Computed values

r2SCAN+U+rVV10 gives MgMn$_4$Cr$_2$O$_{12}$ (C2) a hole mass within layers of 4.5 m_e, a hole density of states mass of 10 m_e, an effective density of valence states at 300 K of 8.1e+20 per cm³, a distance to the next valence band of its spin of 0.07 eV and a distance to the valence top of the other spin of 1.13 eV.
r²SCAN predicts that Ca$_3$CuSi$_3$ (C2/m) has a bulk modulus of 57 GPa.